Compound	Space group	System	Theory	Remark	Result
Hg₄SnS₄Te	R3m	at the lattice parameters of Pb₄SnS₄Te	rev-vdW-DF2	doubtful	density of electronic states g(E) within roughly 0.2 eV on either side of the Fermi level 0.166 states/eV per atom
La₂HfRh₄Sn₃	P-4m2	-	BEEF-vdW	-	density of electronic states g(E) within roughly 0.2 eV on either side of the Fermi level 0.664 states/eV per atom
Cd₂SeTe	-	sheet	r2SCAN meta-GGA	-	density of electronic states g(E) within roughly 0.2 eV on either side of the Fermi level 0.179 states/eV per atom
Ni₃AgIn₄	Im-3m	[001]–[110] shear strain: +1.5%	GGA-PBEsol	-	density of electronic states g(E) within roughly 0.2 eV on either side of the Fermi level 0.375 states/eV per atom; elastic strain energy 0.511 meV atom⁻¹; shear stress τ 0.743 GPa
VRh3	Pm-3m	-0.8% biaxial strain in the (001) plane	PBEsol+SOC	doubtful: the average over energy may be far from the value at the Fermi level itself, and can even change the other way	density of electronic states g(E) within roughly 0.2 eV on either side of the Fermi level 0.607 states/eV per atom
RhCoNi2Pt2	Cm	-	GGA-PBEsol	-	density of electronic states g(E) within roughly 0.2 eV on either side of the Fermi level 1.357 states/eV per atom; spin polarization ratio near the Fermi energy -48.80 %; largest single-site spin moment (m_max) 1.988 μB
Ge₃Si₃C₂	Pm	+1% isotropic strain within the (001) plane	GGA-PBEsol	-	density of electronic states g(E) within roughly 0.2 eV on either side of the Fermi level 0.196 states/eV per atom; elastic strain energy 1.596 meV atom⁻¹; average in-plane stress (tensile positive) 1.720 GPa
Fe₃TlCd₂	P4/mmm	-	r2SCAN meta-GGA	-	density of electronic states g(E) within roughly 0.2 eV on either side of the Fermi level 0.459 states/eV per atom; spin polarization ratio near the Fermi energy -43.47 %; largest single-site spin moment (m_max) 3.074 μB; orbital moment of the most magnetic element 0.055 μB
Sc₄PSeS₂	P2/m	-	r2SCAN meta-GGA	-	density of electronic states g(E) within roughly 0.2 eV on either side of the Fermi level 0.434 states/eV per atom
Ag2AuCu5	Amm2	at 15 GPa	DFT-LDA	-	density of electronic states g(E) within roughly 0.2 eV on either side of the Fermi level 0.263 states/eV per atom
NbW₂Co₄	I4mm	-	r2SCAN meta-GGA	-	density of electronic states g(E) within roughly 0.2 eV on either side of the Fermi level 0.631 states/eV per atom; spin polarization ratio near the Fermi energy 0.31 %; largest single-site spin moment (m_max) 1.817 μB
V₅NiSi₂	P-4m2	-	HISS+SOC	-	density of electronic states g(E) within roughly 0.2 eV on either side of the Fermi level 0.516 states/eV per atom